First-principles data

Compound & Symmetry & System & Functional & Remark & Result \\
\hline
monoclinic hafnium oxide & - & (Sn_Hf–Y_Hf) defect complex, ground-state configuration in each charge state & DD-r2SCAN & the supercell may bias an open shell's anisotropy; not checked against measurements & slope of defect formation energy vs. (001) biaxial tensile strain, charge state +1, Fermi level at VBM -105 meV/%; slope of defect formation energy vs. tensile strain, uniaxial stress along [100], charge +1, Fermi level at the valence band edge -30 meV/% \\
monolayer ZrSSe on monolayer PtSe2, Se-Zr-S from the bottom, in AbC BcA stacking & - & site letters run upward, cations lowercase and anions uppercase, layers constrained to equal in-plane lattice constants & optB86b-vdW & not checked against measurements; sensitive to the choice of valence shells & E_rel (reference: AbC AbC stacking) 34.20 meV per unit cell; interlayer distance between facing atomic planes 3.100 Å \\
second saddle point on the aqueous HF2⁻/NH4⁺ cleavage path of the Si-O bond of Si(OSiH3)2(OH)-OH (cluster model of SiO2), HF2⁻ attacking & - & 3 further explicit waters, etchant at 1 mol/L, its parts already together, associative path; at this point: H transfer & B3LYP-D4/C-PCM & - & d(Si–O) for the bond to the leaving group 1.675 Å; imaginary frequency (absolute value) 564 1/cm \\
wurtzite-type GaN with neodymium substituted on 25% of the cation sites & - & fully relaxed, one Ga36Nd12N48 SQS, uniform switching through the layered hexagonal (P6_3/mmc) structure & r2SCAN & not checked against measurements & ferroelectric switching barrier 364.7 meV per formula unit; energy difference between the reversed and initial states at fixed dopant positions 12.6 meV per formula unit; spontaneous polarisation along c, taken as half the switched charge 113.1 μC cm⁻² \\
surface reaction TiCl4(ads) + SiCl3(ads) → TiCl3(ads) + SiCl4(ads) on Si/Ti-terminated Ti5Si3(0001) & - & - & r2SCAN+rVV10//rev-vdW-DF2 & this method puts whole depositions too far uphill; run without spin, with rev-vdW-DF2's change with spin added; the program warned about an electronic state & ΔE_rxn (species adsorbed separately) 0.25 eV \\
decomposition of surface-bound CH3CH2I to surface-bound CH2CH2I and H on Mo(110) with 10.7 coadsorbed O atoms per nm² & - & 1.12 nm² surface supercell & harmonic transition-state theory on rev-vdW-DF2 & this method missed its lab check on clean surfaces' barriers; the layer has a lower arrangement that the search missed; the barrier may be too high, as the path starts above the reactants' lowest state; the layer rearranges into a higher form than its reference, and a lower one may exist; further bonds break past the saddle & log10(kf/s⁻¹) at 200 °C 0.6; log10(kf/s⁻¹) at 300 °C 2.6; log10(kf/s⁻¹) at 400 °C 3.9 \\
HfB2 (hafnium diboride) & P6/mmm, no. 191 & iridium diffusing by the vacancy mechanism, substituting for Hf, as a complex with a vacant Hf site & PBEsol on r2SCAN geometries & not checked against measurements; activation energies built on it missed their lab check & activation energy for migration within the (001) plane 5.30 eV; upper bound on the migration barrier for three-dimensional diffusion 8.63 eV; highest saddle-point energy for solute jumps, relative to the most stable solute–vacancy pair 2.95 eV \\
reaction of the HF2⁻ anion with Ge(OH)3–OGe(OH)3 (model compound for GeO2) that cleaves the Ge–O linkage in water & - & microsolvated with 1 extra H2O, 1 mol·L⁻¹ etchant, associative (via adduct) & ωB97M-V/SMD//B3LYP-D4 & this method missed its lab check; in ωB97M-V/SMD it lies below a neighboring minimum, so is no barrier from that side; with so few waters the separated reactants lie too high, so the etchant seems too reactive & ΔG‡(TS2, H transfer) measured from the separated reactants at 25 °C 3.4 kJ/mol \\